Within GGA-PBEsol, rhombohedral CdHgZn$_5$S$_7$ [R3m] is found to have an average electron effective mass of 0.13 m_e.
Within HSE03, monoclinic SrH$_2$PbO$_2$Cl$_2$ [Cm] (remark: doubtful) is found to have an average electron effective mass of 0.84 m_e.
Within optPBE-vdW, BiSb3S4Se2 [Cm] is found to have an average electron effective mass of 0.21 m_e.
triclinic LiSrCuCl$_5$F [P1] was studied in HISS, where its average electron effective mass equals 1.61 m_e.
Within r2SCAN+SOC, monoclinic NaInSTe [Cc] is found to have an average electron effective mass of 0.26 m_e.
Within vdW-DF3-opt1, orthorhombic Mg$_3$Hf$_3$Ir$_3$In$_2$Ga [Imm2] (remark: doubtful) is found to have an average electron effective mass of 1.01 m_e.
Within r2SCAN meta-GGA, Ga4PAsSb2 [Amm2] is found to have an average electron effective mass of 0.05 m_e.
RbKZn2P2 [P-3m1] was studied in WC, where its average electron effective mass equals 0.14 m_e.
rhombohedral ordered Cd$_{0.6}$Zn$_{0.4}$S$_{0.6}$Se$_{0.4}$ [R3m] was studied in DFT-LDA, where its average electron effective mass equals 0.09 m_e.
Within r2SCAN meta-GGA, Na3AuO [Pm-3m] is found to have an average electron effective mass of 0.27 m_e.
Within HSE06+D3(BJ), trigonal Sc$_2$Se$_3$ [P$\bar{3}$m1] is found to have an average electron effective mass of 0.52 m_e.
rhombohedral ordered Cd$_{0.6}$Mg$_{0.4}$S$_{0.2}$Te$_{0.8}$ [R3m] was studied in r2SCAN meta-GGA, where its average electron effective mass equals 0.16 m_e.
CaZnSi2N4 [I-4] was studied in MS1, where its average electron effective mass equals 0.33 m_e.
Within GGA-PBEsol, monoclinic ordered MgS$_{0.5}$Se$_{0.25}$Te$_{0.25}$ [Cm] is found to have an average electron effective mass of 0.23 m_e.
Within GGA-PBEsol, rhombohedral KRhO$_2$ [R3m] is found to have an average electron effective mass of 1.27 m_e.
Within GGA-PBEsol, tetragonal AgMg$_2$AlO$_4$ [I$\bar{4}$2m] is found to have an average electron effective mass of 0.32 m_e.